Simulation summary

Crystal & System & Method & Remark & Minimum In–P bond length [Å] & Distance from In to its farthest bonded P neighbor [Å] & Distance from surface In to the bonded O atom of the adsorbate [Å] \\
\hline
bare InP (110) substrate & surface In atom (bonded to 3 P, and to O of the adsorbate; 0.3 Å below the adsorbate-free surface's top heavy atom) beside reacted RuO4 (split into O3Ru (on In and P) and O (on In and P)), coverage 0.68 × 10¹⁴ cm⁻² & r²SCAN+rVV10 & other products may be lower & 2.51 & 2.60 & 2.29 \\